crystal & symmetry & system & method & density of states within about 0.2 eV of the Fermi energy [states/eV per atom] \\
\hline
BaLaMn2O6 & P4/mmm & no spin & DFT (PBEsol) & 1.150 \\